Calculated properties

La2Pd4Ga3Al (space group C222) | SOGGA11 | density of states within about 0.4 eV of the Fermi level 0.670 states/eV per atom
CsBaTeF (space group P4/nmm, no. 129) | r2SCAN meta-GGA | bulk modulus 26 GPa
Ba2InO3Cl (space group P4/nmm, no. 129) | HSE06 hybrid DFT | theoretical smallest direct gap 4.153 eV
Ti2MnRh2AuAl2 (space group P-4m2, no. 115) | r²SCAN+rVV10 | volume 14 Å³ per atom
Cd4HgS4Te (space group Imm2, no. 44), (100) surface, 8.5-Å-thick slab | DFT-LDA | ionization energy 5.5 eV
TiFe2Si (space group Fm-3m, no. 225), (110) surface, 8.0-Å-thick slab | PBEsol+DMFT | largest lasting moment of a d shell in the paramagnet 0.450 μB | largest instantaneous moment of a d shell 1.776 μB | mass enhancement of the quasiparticles 1.452
Ru2Pd2SbAs (space group P-4m2, no. 115) | PET-OMAD-S (machine-learned potential) | elastic Debye temperature 310.7 K
Bi2Sb2S3Te3 (space group Pm, no. 6), sheet, 1 monolayer | TASK | theoretical band gap 1.4 eV
LiSc2NbN4 (space group Fmm2, no. 42) | HSE06 hybrid DFT | theoretical band gap 1.6 eV
CaScCu2Ge2 (space group P-3m1, no. 164) | HSE06 hybrid DFT | theoretical band gap 0.0 eV
SrTiVO5 (space group C2/c, no. 15), strontium-site lanthanum (La_Sr), substitution level 1/4 | DFT (PBEsol) | density of states within about 0.4 eV of the Fermi level 0.405 states/eV per atom | spin polarisation near the Fermi level 64.59 % | net spin moment of the cell 4.98 μB | largest spin moment on one atom 0.734 μB
ZrNi2Cu (space group I4/mmm), (100) surface, 7.6 Å film | HSE03+SOC | work function 3.9 eV